Simulation summary

With optB88-vdW//rev-vdW-DF2, we obtain for the reaction cyclo[CH$_2$CH$_2$CH$_2$CH$_2$CH]* → cyclo[CH$_2$CH$_2$CH$_2$CHCH]* + H* on Al-terminated Al$_3$Ta(110) (remark: the same calculation in rev-vdW-DF2 missed its lab check) an activation energy (E$_a$) relative to the adsorbed reactant state of 1.03 eV.
Calculations on the reaction O-H* + SiMe3Cl → O-SiMe3* + HCl (first ligand exchange) on SiO$_2$(101) surface (α-cristobalite) bearing 4.9 OH/nm² as single silanols (lateral cell area of 1.63 nm²) with r2SCAN+rVV10 (remark: not checked against measurements) yield an adsorption energy of the reactant before it reacts (negative values mean binding) of -0.56 eV, an E$_{rxn}$ (separated products vs. separated reactants) of -0.24 eV, a reaction energy from separated reactants to separated products, best site found of -0.30 eV, a product-complex energy relative to the separated reactants (products adsorbed, not yet desorbed) of -0.56 eV and a desorption energy of the gaseous product of 0.32 eV.
Calculations on an O atom (bonded to 1 In, 1 Ga and 1 Zn at 1.85 to 2.07 Å) in amorphous InGaZnO_x (In/Ga/Zn molar ratio 2/3/1) (quenched sample no. 2, free of defects) with LAK on r2SCAN geometries (remark: such values missed their lab check; a learned potential made the glass) yield an oxygen-17 quadrupolar coupling C_Q of 6.10 MHz.
With HSE06 on r2SCAN geometries, we obtain for an O atom (bonded to 1 In and 3 Zn; 3.94 Å from the defect) at an O vacancy holding one H (charge +1; as H on metal; the missing O was bonded to 1 In and 3 Zn; nearest metals Zn at 1.9 Å, In at 2.1 Å, Zn at 2.3 Å, Zn at 2.8 Å and Zn at 3.2 Å) in amorphous InZnO_x (In/Zn = 1/3) (remark: such values missed their lab check; a learned potential made the glass) an oxygen-17 quadrupolar coupling C_Q of 3.05 MHz.
With r2SCAN on r2SCAN+rVV10 geometries, we obtain for a Mo atom (in ClMoO2; bonded to 2 O and Cl, and to O of the surface) of the adsorbed product of the step O-H* + MoO2Cl2 → O-MoO2Cl* + HCl on fully OH-functionalized Si(111), one OH per top-layer atom (0.87 nm⁻² coverage) (remark: an idealized termination; the product may have lower forms) a Bader charge on Mo in the ground state of 2.56 e.
Calculations on the reaction Mo(NMe2)4 → C8H23MoN4* + H* (by C-H scission, on the surface's metal atoms; Mo(NMe2)4 = tetrakis(dimethylamido)molybdenum) at a full inhibitor layer of butanethiol (bound by BuSH → C4H9S* + ½ H2; 5.6 per nm²) on bare TiN(100) (1.78 nm² cell, gas at 10 Pa) with transition-state theory on r2SCAN+rVV10 (remark: not checked against measurements; from a constrained structure, not a true saddle; its electronic state is in doubt; the final products' energy is unknown; the reference layer relaxed to a lower form; with estimated vibrations) yield a log10 of the site-normalized net reaction rate in s⁻¹ at 150 °C, with competing channels neglected of -73.6, a log10 of the site-normalized net reaction rate in s⁻¹ at 250 °C, with competing channels neglected of -60.8 and a log10 of the site-normalized net reaction rate in s⁻¹ at 350 °C, with competing channels neglected of -52.1.
With PBE0-D3(BJ)//ωB97X-D3(BJ), we obtain for the CH3CHFCH2 + H⁻ channel of DEA to gaseous CH3CHFCH3 (parent molecule: 2-fluoropropane) (remark: not checked against measurements) a 0 K thermochemical threshold energy of 3.64 eV.
With rev-vdW-DF2//r2SCAN+rVV10, we obtain for the reaction HF(g) → HF(surface, split or whole) on (0001) surface of fluorinated α-Al$_2$O$_3$, 15.3 bridging fluorine atoms per nm², with a further 4.4 HF per nm² adsorbed (A = 1.37 nm² per surface cell) (remark: not checked against measurements; a rebuilt layer, which a real surface needn't reach) a mean energy change of the reaction on going from zero to this coverage of -0.59 eV and an interval-averaged reaction energy (coverage from 2.9/nm² to the current coverage) of -0.66 eV.
With HSE06 on r2SCAN geometries, we obtain for a Ga atom (bonded to 4 O; 3.67 Å from the defect) at an O vacancy (charge +2; the missing O was bonded to 1 In and 2 Ga; nearest metals Ga at 1.9 Å, Ga at 2.0 Å, In at 2.6 Å, In at 3.0 Å and Zn at 3.5 Å) in amorphous InGaZnO4 of low density (5.24 g/cm³) (remark: such values missed their lab check; a learned potential made the glass) a nuclear quadrupole coupling constant C_Q of ⁷¹Ga of -9.8 MHz.
With rev-vdW-DF2, we obtain for an ordered monolayer of the thiol C8H18S (R-SH → RS* + ½ H2, R = octyl) on clean Cu(111) (molecular coverage 4.55 nm⁻², 1 per periodic cell) (remark: this kind of calculation missed its lab check; without the metal adatoms that real thiolates bind; such changes were mostly too negative) a coating-induced work function change of -1.07 eV.
With ωB97M-V//ωB97X-D3(BJ), we obtain for gaseous LuCl3 (name: lutetium trichloride) (remark: not checked against measurements) a vertical ionisation energy (VIE) of 11.57 eV, an AIE of 10.77 eV, a vertical electron affinity of 1.33 eV, an adiabatic electron affinity EA_ad of 1.46 eV and an anion VDE of 1.66 eV.
With ωB97M-V//ωB97X-D3(BJ), we obtain for the gas-phase dissociative electron attachment e⁻ + TiF4(NHMe2) → TiF3(NHMe2)⁻ + F (remark: not checked against measurements; a ground state's spin is unsure; spin-contaminated) a 0 K thermochemical threshold energy of 5.23 eV.
Calculations on the reaction Si-N + HF → Si-F + H-N of one molecule with one Si-N bond in silicon-rich hydrogenated amorphous silicon nitride (SiN:H) with 13% H (modelled as Si52N56H16) (at one 1.75 Å bond picked as typical, with the attacked Si bonded to 4 N, and the leaving N to 3 Si at angles of 118° and 127° to the bond) with rev-vdW-DF2 on r2SCAN+rVV10 geometries (remark: the same calculation in r2SCAN+rVV10 missed its lab check on reaction energies; the glass is a bond-switching model; the attacked bond doesn't fully break) yield a reaction energy relative to the gas-phase molecule and the pristine glass (negative = exothermic) of 0.72 eV.
With r2SCAN+rVV10, we obtain for the reaction B-N + H2O → B-OH + H-N of one molecule with one B-N bond in Si$_{28}$B$_{24}$N$_{54}$C$_8$H$_{10}$ model of amorphous SiBCN with 8 at.% hydrogen (B bonded to 2 N and 1 C is attacked and N bonded to 1 B and 2 Si leaves, its back bonds at 109° and 114° to the one 1.46 Å bond chosen for a low TS) (remark: not checked against measurements; the glass is a bond-switching model; this glass's gap and easiest reactions may be those of defects) an insertion energy of the intact molecule from the gas phase to a site beside the bond in the empty glass of -0.78 eV.
With ωB97X-D3(BJ), we obtain for the gas-phase reaction Ru(dmpd)2 + Si(NH2)4 → Ru(NHSi(NH2)3)(dmpd) + Hdmpd (second reactant: a molecular model of an amino group; surface modeled: silicon nitride; Hdmpd: 2,4-dimethyl-1,3-pentadiene, dmpd: 2,4-dimethylpentadienyl) an activation entropy at 298 K and 1 bar relative to the separated reactants on the singlet surface of -181.9 J/(mol K) and a change in zero-point energy on going from the free reactants to the singlet transition state of -7.1 kJ/mol.
Calculations on the reaction SiF3CH3* → SiF2CH3* + F* on Si-terminated NiSi2(111) with rev-vdW-DF2 (remark: not checked against measurements) yield a ΔE of reaction with adsorbates at infinite separation of -0.40 eV.
Calculations on the gas-phase dissociative ionization e⁻ + GaMe2(OMe) → GaMe(OMe) + CH3⁺ + 2 e⁻ with CCSD(T)//ωB97X-D3(BJ) (remark: not checked against measurements) yield a 0 K thermochemical threshold energy of 13.04 eV.
With r2SCAN+rVV10, we obtain for polar orthorhombic Hf$_{0.5}$Zr$_{0.5}$O$_2$ (space group 29) with a cation-site Ti fraction of 6.25% ((111) film with ε$_{xx}$ = ε$_{yy}$ = -1% in the film plane, one Hf$_{15}$Zr$_{15}$Ti$_2$O$_{64}$ SQS supercell, homogeneous reversal, former spacer layers carrying the polarization afterwards and former polar layers acting as spacers) a mean anion–cation relative displacement of 0.586 Å and an effective charge per anion over the polarisation reversal path of -1.97 e.
Calculations on a Si dangling bond (backed by three Si, a centre of the Pb family) near the interface of SiO$_2$ on strained Si$_{0.75}$Ge$_{0.25}$(110), lattice-matched in-plane to Si (0.9 Å into the Si0.75Ge0.25 from interface 1, total charge 0, reaction: Si• + HF → Si-F + H) with HSE06 hybrid DFT (remark: one path at one site in one model; the released atom ends up bonded, not free; not checked against measurements) yield an activation energy of the forward reaction of 1.06 eV, a back-reaction barrier, E$_b$,rev of 1.15 eV and a reaction energy, ΔE of -0.09 eV.
With r2SCAN+rVV10, we obtain for antipolar Pbca-Hf$_{0.5}$Zr$_{0.5}$O$_2$ with 3.12% of the host cations replaced by tellurium (zero stress, one Zr$_{16}$Hf$_{15}$TeO$_{64}$ special quasirandom structure (SQS)) an effective coordination number of oxygen of 3.4 and a mean interatomic distance from O to its bonded neighbors of 2.140 Å.
With rev-vdW-DF2, we obtain for pseudomorphic aluminum on titanium (0001) (remark: the same calculation in r2SCAN+rVV10 missed its lab check on wetting; the slab's magnetism may be an artefact) a ΔE$_f$ (ML 1) per atom vs. unstrained bulk metal, negative for wetting of -0.79 eV, a differential formation energy per atom of monolayer 2 (reference: unstrained bulk metal) of -0.05 eV, a differential formation energy per atom of monolayer 3 (reference: unstrained bulk metal) of 0.03 eV, a change in surface energy on adding the first monolayer, relative to the bulk metal of -1.72 J m⁻², an E$_b$ per atom at 1 ML vs. free atoms (positive = bound) of 4.14 eV and an energy of the substrate-capped first monolayer relative to the uncapped overlayer, per film atom of 0.32 eV.
Calculations on the reaction CH3* + H* → CH4(g) (recombinative desorption) at two neighbouring top atoms (N-CH3 and N-H) on H-precovered GaN(000-1), reaction site excepted (H on 3 of every 4 surface atoms, 1.05 nm² slab cell) with rev-vdW-DF2//r2SCAN+rVV10 (remark: r2SCAN+rVV10 missed its lab check on barriers; a higher saddle may lie on the way; a spin crossing wasn't calculated; its electronic state is in doubt; the saddle covers only part of the step) yield a reverse reaction barrier relative to the adsorbed product state of 0.34 eV.
Calculations on diffusion of the $\mathrm{F_{O}}$-$\mathrm{V_{O}}$ complex in rutile SnO$_2$ (#136) (path: the lowest for long-range travel, charge +3) with HSE06 hybrid DFT (remark: the pair may not be bound; not checked against measurements) yield an E$_{mig}$ of 1.54 eV.
With r2SCAN on r2SCAN+rVV10 geometries, we obtain for a surface Zr atom (bonded to 6 O, and to Cl of the adsorbate; 1.7 Å below the adsorbate-free surface's top heavy atom) beside reacted Cl2 (split into Cl (on Zr) and ClHO (with OH from the slab, on Zr)) on OH-terminated m-ZrO$_2$(-111) (4.5 bridging OH nm⁻²) (0.75 nm⁻² coverage) (remark: other products may be lower) a Bader charge on Zr in the ground state of 2.62 e and a Bader atomic charge q(Zr) in the core-hole final state, hole charge counted of 2.64 e.
With r2SCAN+rVV10, we obtain for the reaction Si-N + CH3OH → Si-OCH3 + H-N of one molecule with one Si-N bond in amorphous Si$_{36}$N$_{22}$C$_{28}$H$_{54}$ (SiCN:H, [H] = 39 at.%) (at one 1.75 Å bond picked for a low transition state, with the attacked Si bonded to 1 H and 3 N, and the leaving N to 3 Si at angles of 113° and 122° to the bond, in the product) (remark: the glass is a bond-switching model) an atoms-in-molecules (AIM) charge on the Si undergoing attack of 3.03 e, a QTAIM charge of the leaving N atom of -2.00 e, an atoms-in-molecules (AIM) net charge of the molecule's oxygen of -1.40 e and a Bader charge on the transferred H atom of 0.44 e.
Calculations on the reaction CHNH2* → CHNH* + H* on Si-terminated HfSi(210) (axes b < c < a) with r2SCAN+rVV10//rev-vdW-DF2 (remark: the same calculation in rev-vdW-DF2 missed its lab check) yield an activation energy (E$_a$) relative to the adsorbed reactant state of 1.50 eV.
With HSE06 hybrid DFT, we obtain for interstitial H near the interface of Al2O3 on GaN(0001) (1.3 Å into the GaN from interface 1, the Ga face, (0001), of GaN against Al2O3, bonded to 1 N at charge +1, bonded to 1 Ga at charge -1, Fermi level at the VBM of GaN, against H2 molecules) (remark: one site in one model; its depth differs with its charge; not checked against measurements) a formation energy of the defect with charge q = -1 of 4.23 eV.
Calculations on a stack of α-In2Se3 (fourfold side down), α-In2Se3 (fourfold side up) and α-In2Se3 (fourfold side down) (bottom to top) in AbBcA BaCcB CaAbC stacking (atomic planes listed from the bottom, A/B/C for anions and a/b/c for cations) with DFT-LDA (remark: not checked against measurements) yield a separation of the closest atomic planes of layers 1 and 2 (numbered bottom to top) of 2.785 Å and a separation of the closest atomic planes of layers 2 and 3 (numbered bottom to top) of 2.889 Å.
Calculations on the polar Pca2₁ phase of HfO$_2$ with 12.5 cat.% Gd and compensating vacancies on 3.12% of O sites (film orientation (001), biaxial strain -2%, alloy model: one Hf$_{28}$Gd$_4$O$_{62}$ SQS, domain state: single, tensor axes: 1 = long axis, 3 = P direction from the fluorite reference) with DFT-LDA (remark: not checked against measurements) yield a stiffness coefficient C11 of 412 GPa, a stiffness coefficient C22 of 401 GPa, a stiffness coefficient C33 of 427 GPa, a stiffness coefficient C23 of 160 GPa, a stiffness coefficient C13 of 156 GPa and a stiffness coefficient C12 of 202 GPa.
With r2SCAN ΔSCF on r2SCAN+rVV10 geometries, we obtain for a surface Al atom (bonded to 6 Ru and 2 Al, and to O of the adsorbate; level with the adsorbate-free surface's top heavy atom) beside reacted SOCl2 (split into OS (on Al and Ru) and 2 × Cl (on Al and Ru)) on clean RuAl(110) (1.00 nm⁻² coverage) (remark: its lab check passed, but had no case like this; other products may be lower) an Al 2p3/2 CLS relative to the substrate component of 0.66 eV, an initial-state part of BE(Al 2p3/2) − BE(substrate Al 2p3/2) of 0.66 eV and an Al 2p3/2 core-level shift from the substrate line (final-state part only) of 0.00 eV.
With ωB97M-V/SMD//B3LYP-D4, we obtain for H$_2$PO$_4$⁻ attack on a TaO(OH)$_2$-OTaO(OH)$_2$ cluster representing Ta$_2$O$_5$ with Ta–O bond rupture in aqueous medium (1 M etchant, 3 more waters treated explicitly, bond from the metal to the incoming group forms first) (remark: this method missed its lab check; rough, as its top isn't a saddle; the metal has fewer neighbors than in many solids, so may react far more easily than its film; the metal may hold too few waters; ωB97M-V's barriers on metals are below measured ones; forms with a further bridge, which can be much lower, were left out) a Gibbs free energy barrier at 25 °C (largest rise from the reactants or any preceding minimum) of 56.7 kJ/mol and a log10 of the Eyring rate constant per bond (s⁻¹) at 25 °C and 1 M etchant of 2.9.
Calculations on ML NbOBr$_2$ (structure type: NbOI$_2$) (at +4% strain along the metal-oxygen chain axis with the other axis held, in a form with no polar shift, on the polar form's lattice) with HSE06 on r2SCAN+rVV10 geometries (remark: not checked against measurements) yield an energy change on going from the polar form to this one of 481.74 meV per 8-atom cell.